Computed values

Q: What does DFT (r2SCAN) give for a near-interfacial H_i defect in the SiO2-on-4H-SiC(11-20) structure (depth of 0.1 Å in amorphous SiO2 from interface 1, 1 C neighbor(s) in charge state +1, 2 Si neighbor(s) in charge state -1) (remark: one site in one model; shallow levels aren't counted; its depth differs with its charge)?
A: The equilibrium defect charge at EF − EV = 0, referenced to the 4H-SiC valence band is 1 e and the q(EF = EC), 4H-SiC is -1 e.